bare NiSi(010), in the setting Pnma, whose b is the shortest axis, N atom (bonded to H, C and Si) of intact adsorbed SiH2(NHtBu)2, coverage 0.44 per nm² | RPBE ΔSCF on r2SCAN+rVV10 geometries (remark: its lab check passed, but had no case like this; the thin slab distorts; the surface is metastable, as it has a lower form) | N 1s binding energy (referenced to the Fermi level, calibrated to one measured line) 398.59 eV
wurtzite GaN in P63mc, In on Ga's site next to a vacancy of N, charge +3, atom: In with 3 N at 2.05 to 2.07 Å, part of the defect | r2SCAN ΔSCF (remark: such values missed their lab check, which had only other elements) | initial-state contribution to the In 3d core-level shift relative to substitutional In on the Ga site in charge state 0 2.13 eV
gold interstitial in hydrogenated SiCN glass, 39 at.% hydrogen, Fermi level at mid-gap | r2SCAN (remark: not checked against measurements; the glass is a bond-switching model; no lower charge was tried) | q of the most stable charge state -1 e
LaAlO3 (amorphous), one H2 molecule | rev-vdW-DF2 on r2SCAN+rVV10 geometries (remark: not checked against measurements; a learned potential made the glass; for the intact gas, which may also react with the glass; in some cells the gas reacts beyond the saddle, or a lower path may be missing) | gas permeation barrier, taken as the maximum insertion energy along the easiest path through the glass with respect to the free gas (median of 5 supercells) 1.39 eV
self-standing graphene sheet, one impact of a neutral 50 eV Ar atom, incident along the normal, aimed at a point 0.1 Å from the middle of the widest gap between the top atoms, on a line that passes 1.32 Å from C at the top and 1.36 Å from C at the top, slab at 0 K, depths below the host's highest atom, negative above it | r2SCAN molecular dynamics (remark: one trajectory, not a mean) | projectile KE after 0.8 fs 50.02 eV | projectile KE after 5 fs 49.55 eV | projectile KE after 9.3 fs 46.14 eV | projectile KE after 13.8 fs 33.21 eV | projectile KE after 16 fs 25.29 eV | projectile KE after 21.4 fs 10.57 eV
gas-phase dissociative electron attachment e⁻ + LaCp2(SH) → LaCp2⁻ + SH | B2GP-PLYP-D3(BJ)//ωB97X-D3(BJ) (remark: not checked against measurements; a ground state's spin is unsure) | reaction threshold energy from thermochemistry at 0 K 3.67 eV
β-ZrF4 (-111) facet, ligand transfer F* + GaCl3 → Cl* + GaFCl2, which hands Cl to a top Zr atom (originally bonded to 6 F), 1.80 nm² cell | r2SCAN+rVV10 | QTAIM charge of the reacting Zr atom in the transition state 2.83 e | QTAIM charge of the reacting F atom in the transition state -0.74 e | QTAIM charge of the reacting Ga atom in the transition state 1.82 e | QTAIM charge of the reacting Cl atom in the transition state -0.62 e
A-type lanthanum oxide, cobalt on the lanthanum site (CoLa), net spin 5 μB at charge +3 and 6 μB at charge +2 | r2SCAN (remark: the same atoms are lower as another defect; may be a broken-symmetry spin state; the spin is unsure; one charge would lose its carrier to a band; the host also self-traps holes; such energies were too low in their lab check) | vertical excitation energy from the VBM to the defect level, initial charge state +3 0.64 eV
alpha-quartz GeO2 in P3121, S on O's site, net spin 0 μB at charge +2 and 1 μB at charge +1, in a metastable form at charge +1 | HSE06 (remark: it has rearranged away from the named sites; the same atoms are lower as another defect; the carrier changes its orbital on the way; such barriers missed their lab check, and real ones can be far lower) | Marcus barrier for electron capture in charge state +2 0.12 eV | classical hole capture barrier at charge +1 from the configuration coordinate diagram 0.51 eV | Marcus activation energy for hole capture by the defect in charge state +1 0.30 eV
niobium (Nb) in Im-3m, #229, rhodium hopping between interstitial positions | PBEsol on r2SCAN geometries (remark: not checked against measurements) | formation energy of the highest transition state for Rh migration, referenced to bulk Rh 2.44 eV
the aqueous cleavage of the Ge-O bond of Ge(OH)3-OSiH3 (a cluster model of SiGe's oxide) by water, 1 further explicit water, in pure water, an alternative to the lowest path found, associative path | PBE0-D3(BJ)/SMD//B3LYP-D4 (remark: this method missed its lab check) | Gibbs energy of activation at 25 °C taken as the largest increase from the reactants or any preceding minimum 77.4 kJ/mol
hafnium silicate (HfSiO4) in I4_1/amd, #141, cobalt on the hafnium site (CoHf), charge -1, spin 2, about C2v symmetry, nucleus: Si with 4 O at 1.61 to 1.62 Å, 2.79 Å from the atom with the most spin | PBEsol on HSE06 geometries (remark: the isotropic part lacks core polarization) | isotropic HFCC of ²⁹Si 2.65 MHz | b(²⁹Si) (A∥ = a + 2b) -0.51 MHz
gaseous Te(OH)(OtBu), name: (tert-butoxo)(hydroxo)tellurium | G0W0@ωB97X-D3(BJ)//ωB97X-D3(BJ) | E_B of occupied level 1 (numbered from the HOMO, degenerate levels grouped) 8.0 eV
pristine Rh(111), band of the Mo-F stretch of F bonded to Mo and Rh (the higher in wavenumber of 2 such; one mode per cell) at the reacting site after the step MoF6 → MoF5* + F*, 1.0 nm² cell | PBEsol (remark: the product may have lower forms) | ⟨d⟩ of the stretching bonds 1.938 Å
quartz (silica) in P3_221, #154, gallium–boron defect pair (GaSi–BSi), in its lowest form at each charge | DD-r2SCAN (remark: the pair may not be bound; not checked against measurements) | P_min (q = -2, E_F at VBM), lowest principal value of the elastic dipole tensor P_ij (P > 0 for expansion) -4.0 eV | intermediate principal component of the defect elastic dipole in charge state -2, Fermi energy at the valence-band maximum, positive for a defect that expands the host -2.7 eV | largest principal elastic dipole component, q = -2, Fermi level referenced to and set at the VBM (positive sign for lattice dilation) 2.5 eV
GaAl3P4 in P-43m, Ag on Ga's site, an ordered alloy | r2SCAN with HSE06 band edges (remark: less sure for a partly filled d or f shell; may be too deep) | ε(+1/0) − E_v 0.25 eV | E_c − ε(+1/0) 2.06 eV
Si-rich hydrogenated amorphous silicon nitride (a-SiN:H, 13 at.% H, Si52N56H16 supercell), reaction Si-Si + H2 → Si-H + H-Si of one molecule with one Si-Si bond, lowest found in a search over such bonds | PBE0-D3(BJ) on r2SCAN+rVV10 geometries (remark: the same calculation in r2SCAN+rVV10 missed its lab check on reaction energies; the glass is a bond-switching model) | reaction energy relative to the gas-phase molecule and the pristine glass (negative = exothermic) -0.60 eV
antipolar orthorhombic (Pbca) ZrO2 doped with 6.25 cat.% La, charge-compensated by oxygen vacancies on 1.56% of the O sites, clamped to the polar phase's (111) plane at +2% biaxial strain, in its own lowest orientation, one quasi-random Zr30La2O63 cell | r2SCAN+rVV10 (remark: not checked against measurements) | relative energy with respect to the ferroelectric Pca2_1 film -5.1 meV per formula unit
CCCC(C)O(ads) → CCCCC(ads) + O(ads) on Al/Cu-terminated η2-CuAl(001) in the b < c < a axis setting | harmonic transition-state theory on rev-vdW-DF2 (remark: this method missed its lab check on barriers; the surface itself rearranges) | 200 °C forward rate constant, log10(k/s⁻¹) 1.4 | 300 °C forward rate constant, log10(k/s⁻¹) 3.5 | 400 °C forward rate constant, log10(k/s⁻¹) 5.0 | log10 of the backward rate constant in site⁻¹ s⁻¹ at 300 °C and unit coverages -4.1
HfO2 (amorphous, surface OH: 6.7 nm⁻²), band of the Hf-Cl stretch of Cl bonded to Hf (mixed with the antisymmetric Hf-O stretch of OH bonded to two Hf; the higher in wavenumber of 2 such; one mode per cell) at the reacting site after the step O-HfCl3* + H2O → O-HfCl2(OH)* + HCl (earlier: HfCl4 binds at O-H and loses Cl as HCl), 1.2 nm² cell | r2SCAN+rVV10 (remark: not checked against measurements; one small patch, and a learned potential made the glass; the product may have lower forms; less sure, as it couples to atoms that were held) | IR intensity per cell from the dynamic dipole normal to the surface 20 km/mol
hexagonal wurtzite Al0.67Sc0.33N(0001) slab between the Ti-terminated (111) surfaces of two TiN electrodes shorted together, 8 cation planes thick, ordered alloy with zigzag chains of the rarer cation, rock-salt TiN strained to fit the film, abrupt single-domain model, with 1 N removed and 1 O added for each outermost cation at its top interface, polarized away from the top interface, at the interface that the polarization points toward | r2SCAN+rVV10 (remark: not checked against measurements; the electrode is strained by up to 5.6%) | areal density of Sc(film)–Ti(electrode) contacts 25.3 per nm² | minimum distance between Sc in the film and Ti in the electrode 2.78 Å | mean contact distance d(Sc_film–Ti_electrode) 3.68 Å | areal density of Al(film)–Ti(electrode) contacts 21.7 per nm² | minimum distance between Al in the film and Ti in the electrode 3.00 Å | mean contact distance d(Al_film–Ti_electrode) 3.02 Å
zinc-blende GaP in F-43m, Ru on Ga's site, charge +1 | r2SCAN | off-center displacement of Ru 0.00 Å
SiH3(NMe2) adsorbed on AlN(10-10), with one NH2 on each top Al and one H on each top N, coverage 1.08 per nm², intact | HSE06-D3//r2SCAN+rVV10 (remark: not checked against measurements) | adsorbate binding energy E_b (more negative = stronger binding) -0.52 eV
hydroxylated α-Al2O3(0001), with 15.3 bridging OH per nm², surface O atom (bonded to 2 Al, and to Al of the adsorbate; accepting an H bond from O; 0.1 Å above the adsorbate-free surface's top heavy atom) beside the adsorbed product of the step O-AlEt2* + H2O2 → O-AlEt(OEt)* + H2O (earlier: AlEt3 monomer binds at O-H and loses Et as C2H6), coverage 0.73 per nm² | r2SCAN ΔSCF on r2SCAN+rVV10 geometries (remark: its lab check passed, but had no case like this; the product may have lower forms) | O 1s binding energy (referenced to the vacuum level of the adsorbate-free surface, calibrated to one measured line) 534.05 eV | O 1s core-level shift with respect to the substrate line -0.19 eV | initial-state O 1s chemical shift referenced to the substrate signal -0.46 eV | final-state (screening) contribution to the O 1s binding energy shift from the substrate line 0.27 eV